Computed values

## orthorhombic MgB12C2, conduction-band electrons
HSE06 + spin-orbit coupling results
Seebeck coefficient at 600 K and a carrier concentration of 1e+18 cm⁻³: -637 uV/K
Seebeck coefficient at 600 K and a carrier concentration of 1e+19 cm⁻³: -440 uV/K
Seebeck coefficient at 600 K and a carrier concentration of 1e+20 cm⁻³: -251 uV/K
Seebeck coefficient at 600 K and a carrier concentration of 1e+21 cm⁻³: -88 uV/K

## NaInCr2O8·2H2O (C2/m), conduction-band electrons
HSE06 + spin-orbit coupling results
Seebeck coefficient at 600 K and a carrier concentration of 1e+18 cm⁻³: -798 uV/K
Seebeck coefficient at 600 K and a carrier concentration of 1e+19 cm⁻³: -600 uV/K
Seebeck coefficient at 600 K and a carrier concentration of 1e+20 cm⁻³: -401 uV/K
Seebeck coefficient at 600 K and a carrier concentration of 1e+21 cm⁻³: -201 uV/K

## beta-NaVO3, free holes
r²SCAN + spin-orbit coupling results
remark: The holes are so heavy that they may hop rather than move in bands, which the calculation assumes
Seebeck coefficient at 600 K and a carrier concentration of 1e+18 cm⁻³: 898 uV/K
Seebeck coefficient at 600 K and a carrier concentration of 1e+19 cm⁻³: 700 uV/K
Seebeck coefficient at 600 K and a carrier concentration of 1e+20 cm⁻³: 501 uV/K
Seebeck coefficient at 600 K and a carrier concentration of 1e+21 cm⁻³: 303 uV/K

## beta-GaS (P63/mmc), conduction-band electrons
r²SCAN + spin-orbit coupling results
Seebeck coefficient at 600 K and a carrier concentration of 1e+18 cm⁻³: -682 uV/K
Seebeck coefficient at 600 K and a carrier concentration of 1e+19 cm⁻³: -483 uV/K
Seebeck coefficient at 600 K and a carrier concentration of 1e+20 cm⁻³: -286 uV/K
Seebeck coefficient at 600 K and a carrier concentration of 1e+21 cm⁻³: -102 uV/K

## Bi1 La1 O4 (P21/c), conduction-band electrons
HSE06 + spin-orbit coupling results
Seebeck coefficient at 600 K and a carrier concentration of 1e+18 cm⁻³: -518 uV/K
Seebeck coefficient at 600 K and a carrier concentration of 1e+19 cm⁻³: -323 uV/K
Seebeck coefficient at 600 K and a carrier concentration of 1e+20 cm⁻³: -148 uV/K
Seebeck coefficient at 600 K and a carrier concentration of 1e+21 cm⁻³: -52 uV/K

## Hf3Ni4Sb4 (I-42m), holes
r²SCAN + spin-orbit coupling results
remark: The undoped crystal's own electrons and holes change the coefficient by 10 μV/K or more up to 10¹⁸ per cm³ at 600 K and up to 10¹⁹ at 900 K, and the second set's often at heavier doping and lower temperature too. Those values, of which some even have their sign reversed, hang on the gap, and on giving electrons and holes the same relaxation time. HSE06 gives these bands a gap of 0.84 eV
Seebeck coefficient at 600 K and a carrier concentration of 1e+18 cm⁻³: 679 uV/K
Seebeck coefficient at 600 K and a carrier concentration of 1e+19 cm⁻³: 530 uV/K
Seebeck coefficient at 600 K and a carrier concentration of 1e+20 cm⁻³: 333 uV/K
Seebeck coefficient at 600 K and a carrier concentration of 1e+21 cm⁻³: 145 uV/K

## LaYCu2O2S2 (P4mm), holes
HSE06 + spin-orbit coupling results
Seebeck coefficient at 600 K and a carrier concentration of 1e+18 cm⁻³: 684 uV/K
Seebeck coefficient at 600 K and a carrier concentration of 1e+19 cm⁻³: 486 uV/K
Seebeck coefficient at 600 K and a carrier concentration of 1e+20 cm⁻³: 291 uV/K
Seebeck coefficient at 600 K and a carrier concentration of 1e+21 cm⁻³: 117 uV/K

## GaAlS3 (Cc), electrons
HSE06 + spin-orbit coupling results
Seebeck coefficient at 600 K and a carrier concentration of 1e+18 cm⁻³: -513 uV/K
Seebeck coefficient at 600 K and a carrier concentration of 1e+19 cm⁻³: -325 uV/K
Seebeck coefficient at 600 K and a carrier concentration of 1e+20 cm⁻³: -194 uV/K
Seebeck coefficient at 600 K and a carrier concentration of 1e+21 cm⁻³: -118 uV/K

## I1 N1 Sr2 (R-3m), free holes
HSE06 + spin-orbit coupling results
remark: The holes are so heavy that they may hop rather than move in bands, which the calculation assumes
Seebeck coefficient at 600 K and a carrier concentration of 1e+18 cm⁻³: 891 uV/K
Seebeck coefficient at 600 K and a carrier concentration of 1e+19 cm⁻³: 693 uV/K
Seebeck coefficient at 600 K and a carrier concentration of 1e+20 cm⁻³: 494 uV/K
Seebeck coefficient at 600 K and a carrier concentration of 1e+21 cm⁻³: 296 uV/K

## Ca1 Mg1 S2 (R-3m), conduction-band electrons
r²SCAN + spin-orbit coupling results
Seebeck coefficient at 600 K and a carrier concentration of 1e+18 cm⁻³: -600 uV/K
Seebeck coefficient at 600 K and a carrier concentration of 1e+19 cm⁻³: -402 uV/K
Seebeck coefficient at 600 K and a carrier concentration of 1e+20 cm⁻³: -212 uV/K
Seebeck coefficient at 600 K and a carrier concentration of 1e+21 cm⁻³: -69 uV/K

## Al1 N1 O1 Zn1 (Pca21), free holes
r²SCAN + spin-orbit coupling results
Seebeck coefficient at 600 K and a carrier concentration of 1e+18 cm⁻³: 706 uV/K
Seebeck coefficient at 600 K and a carrier concentration of 1e+19 cm⁻³: 508 uV/K
Seebeck coefficient at 600 K and a carrier concentration of 1e+20 cm⁻³: 314 uV/K
Seebeck coefficient at 600 K and a carrier concentration of 1e+21 cm⁻³: 149 uV/K

## CuAuGa2S4 (I-4), holes
HSE06 + spin-orbit coupling results
Seebeck coefficient at 600 K and a carrier concentration of 1e+18 cm⁻³: 688 uV/K
Seebeck coefficient at 600 K and a carrier concentration of 1e+19 cm⁻³: 490 uV/K
Seebeck coefficient at 600 K and a carrier concentration of 1e+20 cm⁻³: 300 uV/K
Seebeck coefficient at 600 K and a carrier concentration of 1e+21 cm⁻³: 140 uV/K

## Cu1 In1 S2 Se1 Zr1 (Cmcm), conduction-band electrons
r²SCAN + spin-orbit coupling results
remark: The undoped crystal's own electrons and holes change the coefficient by 10 μV/K or more up to 10¹⁸ per cm³ at 600 K and up to 10¹⁹ at 900 K, and the second set's often at heavier doping and lower temperature too. Those values hang on the gap, and on giving electrons and holes the same relaxation time. r2SCAN usually makes a gap too narrow. HSE06 gives these bands a gap of 1.06 eV
Seebeck coefficient at 600 K and a carrier concentration of 1e+18 cm⁻³: -551 uV/K
Seebeck coefficient at 600 K and a carrier concentration of 1e+19 cm⁻³: -489 uV/K
Seebeck coefficient at 600 K and a carrier concentration of 1e+20 cm⁻³: -295 uV/K
Seebeck coefficient at 600 K and a carrier concentration of 1e+21 cm⁻³: -113 uV/K

## LaMgAuP2 (P3m1), electrons
r²SCAN + spin-orbit coupling results
remark: The undoped crystal's own electrons and holes change the coefficient by 10 μV/K or more up to 10¹⁸ per cm³ at 600 K and up to 10¹⁹ at 900 K, and the second set's often at heavier doping and lower temperature too. Those values hang on the gap, and on giving electrons and holes the same relaxation time. r2SCAN usually makes a gap too narrow. HSE06 gives these bands a gap of 0.81 eV
Seebeck coefficient at 600 K and a carrier concentration of 1e+18 cm⁻³: -510 uV/K
Seebeck coefficient at 600 K and a carrier concentration of 1e+19 cm⁻³: -436 uV/K
Seebeck coefficient at 600 K and a carrier concentration of 1e+20 cm⁻³: -244 uV/K
Seebeck coefficient at 600 K and a carrier concentration of 1e+21 cm⁻³: -89 uV/K

## double perovskite Sr2AlTaO6, conduction-band electrons
HSE06 + spin-orbit coupling results
Seebeck coefficient at 600 K and a carrier concentration of 1e+18 cm⁻³: -654 uV/K
Seebeck coefficient at 600 K and a carrier concentration of 1e+19 cm⁻³: -456 uV/K
Seebeck coefficient at 600 K and a carrier concentration of 1e+20 cm⁻³: -265 uV/K
Seebeck coefficient at 600 K and a carrier concentration of 1e+21 cm⁻³: -114 uV/K

## Cd1 O2 Rb2 (Pbcn), conduction-band electrons
HSE06 + spin-orbit coupling results
Seebeck coefficient at 600 K and a carrier concentration of 1e+18 cm⁻³: -460 uV/K
Seebeck coefficient at 600 K and a carrier concentration of 1e+19 cm⁻³: -266 uV/K
Seebeck coefficient at 600 K and a carrier concentration of 1e+20 cm⁻³: -102 uV/K

## Ruddlesden-Popper Sr2HfO4 (I4/mmm), electrons
HSE06 + spin-orbit coupling results
Seebeck coefficient at 600 K and a carrier concentration of 1e+18 cm⁻³: -582 uV/K
Seebeck coefficient at 600 K and a carrier concentration of 1e+19 cm⁻³: -384 uV/K
Seebeck coefficient at 600 K and a carrier concentration of 1e+20 cm⁻³: -191 uV/K
Seebeck coefficient at 600 K and a carrier concentration of 1e+21 cm⁻³: -47 uV/K

## TlErSe2 (R-3m), electrons
DFT-HSE06 results
Seebeck coefficient at 600 K and a carrier concentration of 1e+18 cm⁻³: -682 uV/K
Seebeck coefficient at 600 K and a carrier concentration of 1e+19 cm⁻³: -484 uV/K
Seebeck coefficient at 600 K and a carrier concentration of 1e+20 cm⁻³: -288 uV/K
Seebeck coefficient at 600 K and a carrier concentration of 1e+21 cm⁻³: -122 uV/K

## KScH2As2O8 (C2/c), electrons
r²SCAN + spin-orbit coupling results
Seebeck coefficient at 600 K and a carrier concentration of 1e+18 cm⁻³: -514 uV/K
Seebeck coefficient at 600 K and a carrier concentration of 1e+19 cm⁻³: -318 uV/K
Seebeck coefficient at 600 K and a carrier concentration of 1e+20 cm⁻³: -140 uV/K
Seebeck coefficient at 600 K and a carrier concentration of 1e+21 cm⁻³: -38 uV/K

## TbPdAs (Pnma), holes
DFT-HSE06 results
Seebeck coefficient at 600 K and a carrier concentration of 1e+18 cm⁻³: 0 uV/K
Seebeck coefficient at 600 K and a carrier concentration of 1e+19 cm⁻³: 22 uV/K
Seebeck coefficient at 600 K and a carrier concentration of 1e+20 cm⁻³: 67 uV/K

## BaAlSiH (P3m1), holes
HSE06 + spin-orbit coupling results
Seebeck coefficient at 600 K and a carrier concentration of 1e+18 cm⁻³: 626 uV/K
Seebeck coefficient at 600 K and a carrier concentration of 1e+19 cm⁻³: 429 uV/K
Seebeck coefficient at 600 K and a carrier concentration of 1e+20 cm⁻³: 245 uV/K
Seebeck coefficient at 600 K and a carrier concentration of 1e+21 cm⁻³: 123 uV/K

## Cs1 Ga1 H1 O10 P3 (C2), conduction-band electrons
HSE06 + spin-orbit coupling results
Seebeck coefficient at 600 K and a carrier concentration of 1e+18 cm⁻³: -490 uV/K
Seebeck coefficient at 600 K and a carrier concentration of 1e+19 cm⁻³: -295 uV/K
Seebeck coefficient at 600 K and a carrier concentration of 1e+20 cm⁻³: -121 uV/K

## C10H6CaN4O4 (I41/amd), conduction-band electrons
r²SCAN + spin-orbit coupling results
Seebeck coefficient at 600 K and a carrier concentration of 1e+18 cm⁻³: -755 uV/K
Seebeck coefficient at 600 K and a carrier concentration of 1e+19 cm⁻³: -557 uV/K
Seebeck coefficient at 600 K and a carrier concentration of 1e+20 cm⁻³: -358 uV/K
Seebeck coefficient at 600 K and a carrier concentration of 1e+21 cm⁻³: -158 uV/K

## Sr2Al2GeO7 (P21), electrons
r²SCAN + spin-orbit coupling results
Seebeck coefficient at 600 K and a carrier concentration of 1e+18 cm⁻³: -480 uV/K
Seebeck coefficient at 600 K and a carrier concentration of 1e+19 cm⁻³: -285 uV/K
Seebeck coefficient at 600 K and a carrier concentration of 1e+20 cm⁻³: -115 uV/K

## cubic spinel ZnAl2S4, conduction-band electrons
HSE06 + spin-orbit coupling results
Seebeck coefficient at 600 K and a carrier concentration of 1e+18 cm⁻³: -566 uV/K
Seebeck coefficient at 600 K and a carrier concentration of 1e+19 cm⁻³: -369 uV/K
Seebeck coefficient at 600 K and a carrier concentration of 1e+20 cm⁻³: -184 uV/K
Seebeck coefficient at 600 K and a carrier concentration of 1e+21 cm⁻³: -63 uV/K

## Cu1 K2 Nb1 Se4 (Fddd), conduction-band electrons
HSE06 + spin-orbit coupling results
Seebeck coefficient at 600 K and a carrier concentration of 1e+18 cm⁻³: -686 uV/K
Seebeck coefficient at 600 K and a carrier concentration of 1e+19 cm⁻³: -487 uV/K
Seebeck coefficient at 600 K and a carrier concentration of 1e+20 cm⁻³: -290 uV/K
Seebeck coefficient at 600 K and a carrier concentration of 1e+21 cm⁻³: -107 uV/K

## BiP3O9 (C2221), holes
r²SCAN + spin-orbit coupling results
remark: The holes are so heavy that they may hop rather than move in bands, which the calculation assumes
Seebeck coefficient at 600 K and a carrier concentration of 1e+18 cm⁻³: 831 uV/K
Seebeck coefficient at 600 K and a carrier concentration of 1e+19 cm⁻³: 633 uV/K
Seebeck coefficient at 600 K and a carrier concentration of 1e+20 cm⁻³: 434 uV/K
Seebeck coefficient at 600 K and a carrier concentration of 1e+21 cm⁻³: 231 uV/K

## Ga2 Rh2 Sr1 (Fddd), free holes
HSE06 + spin-orbit coupling results
Seebeck coefficient at 600 K and a carrier concentration of 1e+18 cm⁻³: -66 uV/K
Seebeck coefficient at 600 K and a carrier concentration of 1e+19 cm⁻³: -21 uV/K
Seebeck coefficient at 600 K and a carrier concentration of 1e+20 cm⁻³: 169 uV/K
Seebeck coefficient at 600 K and a carrier concentration of 1e+21 cm⁻³: 118 uV/K

## As1 Ba1 Ca1 Mg1 P1 (Cmc21), conduction-band electrons
HSE06 + spin-orbit coupling results
Seebeck coefficient at 600 K and a carrier concentration of 1e+18 cm⁻³: -486 uV/K
Seebeck coefficient at 600 K and a carrier concentration of 1e+19 cm⁻³: -291 uV/K
Seebeck coefficient at 600 K and a carrier concentration of 1e+20 cm⁻³: -123 uV/K
Seebeck coefficient at 600 K and a carrier concentration of 1e+21 cm⁻³: -55 uV/K

## Cd1 S1 (P63mc), conduction-band electrons
r²SCAN + spin-orbit coupling results
Seebeck coefficient at 600 K and a carrier concentration of 1e+18 cm⁻³: -353 uV/K
Seebeck coefficient at 600 K and a carrier concentration of 1e+19 cm⁻³: -169 uV/K
Seebeck coefficient at 600 K and a carrier concentration of 1e+20 cm⁻³: -56 uV/K

## Al1 F9 Sc2 (P-3m1), conduction-band electrons
r²SCAN + spin-orbit coupling results
remark: The electrons are so heavy that they may hop rather than move in bands, which the calculation assumes
Seebeck coefficient at 600 K and a carrier concentration of 1e+18 cm⁻³: -880 uV/K
Seebeck coefficient at 600 K and a carrier concentration of 1e+19 cm⁻³: -682 uV/K
Seebeck coefficient at 600 K and a carrier concentration of 1e+20 cm⁻³: -483 uV/K
Seebeck coefficient at 600 K and a carrier concentration of 1e+21 cm⁻³: -285 uV/K

## Li2 Nb1 O3 (C2/m), conduction-band electrons
HSE06 + spin-orbit coupling results
Seebeck coefficient at 600 K and a carrier concentration of 1e+18 cm⁻³: -723 uV/K
Seebeck coefficient at 600 K and a carrier concentration of 1e+19 cm⁻³: -525 uV/K
Seebeck coefficient at 600 K and a carrier concentration of 1e+20 cm⁻³: -328 uV/K
Seebeck coefficient at 600 K and a carrier concentration of 1e+21 cm⁻³: -140 uV/K